Computed values

W2S3Se (Pm, no. 6) was studied in DFT-LDA, where its directionally averaged hole effective mass (harmonic mean) equals 0.668 m_0.

Within PBE+D3(BJ), Mg2Cd4Te5S (Cm, no. 8) is found to have a directionally averaged hole effective mass (harmonic mean) of 0.242 m_0.